gamma-Nb4N3, (100) facet
functional: LDA
work function: 3.50 eV

TaON in I41md, neutral Ta vacancy, Ta-rich
functional: r²SCAN
defect formation energy: 8.96 eV

Cu2ZnO4 in I41/amd
functional: r²SCAN
cell volume per atom: 10.9 Å³/atom

Ga3 Ir4 Mn1 in Pmmm
functional: r²SCAN, from the Fermi surface
average unscreened plasma frequency: 3.49 eV

Mg2CdZnS4 in Pmn21
functional: r²SCAN
rigidity modulus: 22 GPa
modulus of elasticity: 60 GPa

ferroelectric LiNbO3
functional: QSGW with the vertex
vertex-corrected QSGW band gap: 6.14 eV
vertex-corrected QSGW direct band gap: 6.19 eV
lab value: band gap = 4.0 eV (approximate value), smallest direct gap = 3.9 eV (single crystal, 298 K, direct transition)

Ga2 Mn4 Tc3 in P-1, (001) facet
functional: r²SCAN
remark: perhaps lowered by a distortion
surface energy γ: 2.20 J m⁻²

Al1 Fe7 O32 P8 in P1
functional: r²SCAN+U
cell volume per atom: 15.9 Å³/atom

B2 Ca2 Mg1 O6 in C2/m
functional: HSE06
net magnetization: 0.00 μB/atom

Cd1 K2 Te2 in Ibam
functional: r²SCAN+rVV10
cell volume per atom: 37.4 Å³/atom

Pd2ThO4 in I41/a
functional: r²SCAN
cell volume per atom: 12.8 Å³/atom

Fe30 Pd23 in R-3
functional: r²SCAN
maximum local magnetic moment: 3.27 Bohr magnetons
μ0M: 1.56 T
spin polarization ratio at the Fermi energy (absolute value): 63 %
magnetic energy difference ΔE = E_other − EFM (lowest-energy other order): 38 meV per magnetic atom

Sc4GaTe in Pnma
functional: r²SCAN+rVV10
crystal elongation from the Wulff construction: 1.15
equilibrium crystal shape (ECS) flatness: 1.15
area fraction of the dominant facet family in the Wulff shape: 32 %
Wulff-averaged surface energy: 1.21 J m⁻²
E_form (5 nm NP): -0.539 eV atom⁻¹
equilibrium morphology sphericity: 0.95

Pd2 Sb1 Sr2 in C2/c, (110) facet
functional: r²SCAN
surface energy γ: 0.78 J m⁻²

Bi8 Ir1 O28 Si7 in P1
functional: r²SCAN
formation energy from the elements: -2.06 eV atom⁻¹

M-YTaO4 in C2/c, neutral O vacancy
functional: r²SCAN
change in total supercell magnetisation on introducing a vacancy: 0.00 Bohr magnetons

wurtzite-stannite Cu2CdGeS4 in Pmn21, (010) surface
functional: r²SCAN
adsorption energy of intact CH4 (r²SCAN): -0.10 eV

MgGa5 in P6/mmm
functional: r²SCAN+rVV10
formation energy from the elements: 0.14 eV atom⁻¹

Mo3Zn3N in Fd-3m, (331) surface
functional: r²SCAN
surface energy γ: 2.26 J m⁻²

Fe3 Ge2 Zr1 in P6/mmm, (0001) facet, slab: large
functional: r²SCAN
adsorption energy E_ads of O at the r2SCAN level: -0.65 eV

AuInTe2 in I-42d
functional: r²SCAN+rVV10
cell volume per atom: 32.8 Å³/atom

Cd2 Hg1 S3 in Cc, (010) facet
functional: r²SCAN+rVV10
ionization energy: 6.17 eV

Zn3BeS4 in R3m, interstitial Li
functional: the study of a defect (r²SCAN, against HSE06's band edges)
mid-gap defect formation energy in the most favourable chemical-potential limit: 0.84 eV
energy to form the interstitial from its elemental reservoir at a mid-gap Fermi level: -0.44 eV

Co1 S1 Sb1 in P213, Ag_{i} defect
functional: a hydrogen-like model (on r²SCAN's band mass)
remark: a hydrogen-like estimate
EC − ED: 0.06 eV